Calculated properties

| Crystal | Symmetry | Case | Theory | Remark | Result |
|---|---|---|---|---|---|
| ordered In0.875Ga0.125Te0.375Se0.625 | P3m1 | -1.5% biaxial strain in the (0001) plane | HSE06+D3 | - | cell volume per atom 31 Å^3/atom |
| Ga4N2AsSb | P-4m2 | - | GGA-PBEsol | - | extinction coefficient at 589 nm 0.592; n(193 nm) 1.597; extinction coefficient at 193 nm 2.259 |
| NaVF3 | Imma | - | DFT-LDA | - | maximum local spin moment 2.638 μ_B |
| carbon disulfide | Pbcn | at 1.5 GPa | rVV10 | - | reciprocal of the direction-averaged inverse hole effective mass 0.824 mₑ |
| DyCuPb | F-43m | - | PET-OMat-S (machine-learned potential) | - | cell volume per atom 24 Å^3/atom |
| AgAl4 | R-3m | -3.6% uniaxial strain along [1-100] | PET-OMat-S (machine-learned potential) | - | strain energy 4.780 meV atom⁻¹; uniaxial stress (tension positive) -2.621 GPa |
| CoPd2Zn | P4mm | - | DFT-LDA | - | mean density of states in a window of roughly ±0.2 eV centred on EF 0.853 states/eV per atom; ⟨vF⟩ 3.005 10⁵ m/s; spin polarization near EF -57.34 %; maximum local spin moment 1.497 μ_B; magnetocrystalline anisotropy energy (MAE, easy axis positive) 0.093 meV atom⁻¹; magnetocrystalline anisotropy energy density (positive for an easy axis) 1.174 MJ/m³ |
| MgHg2Zn3S6 | Cm | - | PET-OMAD-S (machine-learned potential) | without LO-TO splitting | highest Γ-point phonon frequency 367 cm⁻¹ |
| PbCdSn2TeSe3 | C2 | - | r2SCAN meta-GGA | doubtful: the gap is so narrow that the bands may be inverted | electron effective mass 0.17 mₑ |
| FeCo3B4 | Pm | -2.25% uniaxial strain along [010] | DFT-LDA | - | mean density of states in a window of roughly ±0.2 eV centred on EF 0.572 states/eV per atom; spin polarization near EF -39.05 %; maximum local spin moment 0.793 μ_B |
| CdSnCl6 | R-3 | - | SevenNet-0+D3(BJ) (machine-learned potential) | - | bulk modulus K 31 GPa |
| AmBi | R-3m | - | GGA-PBEsol | doubtful | mean density of states in a window of roughly ±0.4 eV centred on EF 2.286 states/eV per atom |